Calculated properties

amorphous Si₄₀O₇₀ cell representing SiOₓ at x = 1.75, reaction Si-Si + HBr → Si-Br + H-Si of one molecule with one Si-Si bond, product, at a typical 2.35 Å Si–Si bond, attacked Si bonded to 3 O and 1 Si, leaving Si to 3 O and 1 Si at 106°, 109° and 117° to the bond / r²SCAN+rVV10 (remark: the glass is a bond-switching model; other bonds change too) / Bader charge of the attacked Si 3.08 e / Bader charge of the leaving Si 3.17 e / Bader charge of the molecule's Br -0.65 e / Bader charge of the transferred H -0.75 e
amorphous HfO2, reaction Hf-O + H2S → Hf-SH + H-O of one molecule with one Hf-O bond, at one 2.08 Å bond picked for a low transition state and for a low product, with the attacked Hf bonded to 6 O, and the leaving O to 3 Hf at angles of 106° and 147° to the bond / r²SCAN on r²SCAN+rVV10 geometries (remark: the same calculation in r2SCAN+rVV10 missed its lab check on reaction energies; a learned potential made the glass; other bonds change too; the search is unsure in glasses with a metal; the attacked bond doesn't fully break) / reaction energy (from the free gas and the empty glass, negative if favourable) 0.53 eV